First-principles data

crystal & symmetry & system & method & remark & result \\
\hline
manganese chromium fluoride (MnCrF$_{5}$) & C2/c & - & r2SCAN meta-GGA & doubtful & computed largest E$_{g}$ near the Fermi energy 1.678 eV; computed HOMO-LUMO energy gap ΔE$_{HL}$ 1.678 eV \\
calcium lead bromide (CaPb$_{2}$Br$_{6}$) & - & S on the Br site (next to 3 Pb) in a sheet, 1/18 substitution & HSE06 hybrid DFT & - & unit-cell parameter a 4.393 angstrom; b 22.77 angstrom; vertical distance between the top and bottom atoms 3.381 angstrom; mean distance between the dopant and its 3 nearest neighbours 2.787 angstrom; areal strain based on area per atom -1.444 % \\
CsRb$_{2}$Ag$_{3}$Bi$_{2}$ intermetallic & R$\bar{3}$m & Pt on the Ag site, 1/12 substitution & SevenNet-l3i5+D3(BJ) (machine-learned potential) & - & substitution energy E$_{sub}$ 0.2 eV \\
zirconium tungsten molybdenum sulfide (Zr$_{2}$WMoS$_{8}$) & Pm & Hf on the Zr site (site 2 of 2), 1/8 substitution & HSE06+D3(BJ) & - & N(E) within ~0.4 eV of E$_{F}$ 0.349 states/eV per atom \\